First-principles data

RbLiZnO2 (space group C2/m), In(Zn) defect, 1/6 substitution / r2SCAN / lattice parameter along the a axis: 10.99 Å / unit-cell edge length b: 3.435 Å / c-axis lattice parameter: 8.530 Å / ⟨d⟩ from the doped site to its 4 NNs: 2.175 Å / volume change per atom: 4.809 %
Nb4Mo3Rh (space group Pmmm), Sc substituting for Nb (next to 4 Mo and 4 Rh), 1 in 16 / r2SCAN / lattice parameter along the a axis: 3.222 Å / unit-cell edge length b: 4.525 Å / c-axis lattice parameter: 9.074 Å / ⟨d⟩ from the doped site to its 8 NNs: 2.788 Å / volume change per atom: 0.255 %
La5Pb3Sb (space group P6_3/mcm) / r2SCAN / lattice parameter along the a axis: 9.851 Å / c-axis lattice parameter: 7.342 Å
Ti3W4 (space group Fmm2) / r2SCAN / lattice parameter along the a axis: 3.174 Å / unit-cell edge length b: 4.528 Å / c-axis lattice parameter: 31.52 Å / ρ: 12.89 g/cc / mean distance to the closest neighbouring atom: 2.717 Å / minimum atomic pair distance r_min: 2.704 Å
cobalt (space group R-3m) / r2SCAN / lattice parameter along the a axis: 4.557 Å / c-axis lattice parameter: 23.98 Å / ρ: 8.847 g/cc / mean distance to the closest neighbouring atom: 2.321 Å / minimum atomic pair distance r_min: 2.239 Å; vs measured: Co (α, hcp, P63/mmc): density 8.7 g/cm³
NiBiO4 (space group I41md) / r2SCAN / lattice parameter along the a axis: 6.733 Å / c-axis lattice parameter: 6.156 Å / ρ: 7.895 g/cc / mean distance to the closest neighbouring atom: 1.929 Å / minimum atomic pair distance r_min: 1.893 Å
Nb2RhAu2 (space group Immm) / r2SCAN / lattice parameter along the a axis: 2.862 Å / unit-cell edge length b: 4.042 Å / c-axis lattice parameter: 14.36 Å
BaTiP2S8 (space group P-3) / r2SCAN / lattice parameter along the a axis: 5.965 Å / c-axis lattice parameter: 8.645 Å
La2RhNiB2N2 (space group P-4m2), Al(B) defect, 12.5% Al doping / r2SCAN / lattice parameter along the a axis: 3.797 Å / c-axis lattice parameter: 7.691 Å / mean dopant–nearest-neighbour distance: 1.832 Å / volume change per atom: 2.897 %
TiSn4S5Se5 (space group P3m1) / r²SCAN+D3(BJ) / lattice parameter along the a axis: 3.696 Å / c-axis lattice parameter: 30.25 Å
hafnium ditelluride (space group P6_3mc) / r²SCAN+D3(BJ) / lattice parameter along the a axis: 3.968 Å / c-axis lattice parameter: 13.77 Å
Ti4ZnGa11 (space group P4mm), Nb(Ti) defect (site 3 of 4), 25% Nb doping / r2SCAN / lattice parameter along the a axis: 3.834 Å / c-axis lattice parameter: 16.74 Å / ⟨d⟩ from the doped site to its 12 NNs: 2.784 Å / volume change per atom: 0.508 %
Ti7NbN8 (space group R-3m), H(N) defect (site 2 of 4), 12.5% H doping / r2SCAN / lattice parameter along the a axis: 2.995 Å / c-axis lattice parameter: 59.06 Å / ⟨d⟩ from the doped site to its 6 NNs: 2.155 Å / volume change per atom: -0.780 %
NaH2S2O4 (space group C2), As substituting for S (2-fold site), 1 in 8 / HSE06 / lattice parameter along the a axis: 15.61 Å / unit-cell edge length b: 6.389 Å / c-axis lattice parameter: 5.399 Å / ⟨d⟩ from the doped site to its 2 NNs: 2.259 Å / volume change per atom: 2.571 %
SrMgCu2Zn2 (space group P-3m1) / r2SCAN / lattice parameter along the a axis: 4.312 Å / c-axis lattice parameter: 7.233 Å / ρ: 5.273 g/cc / mean distance to the closest neighbouring atom: 2.688 Å / minimum atomic pair distance r_min: 2.491 Å
Bi2O2Te (space group I4/mmm), Mg substituting for Bi, 5.56% Mg / r2SCAN / lattice parameter along the a axis: 3.967 Å / c-axis lattice parameter: 12.92 Å / ⟨d⟩ from the doped site to its 4 NNs: 2.053 Å / volume change per atom: -0.114 %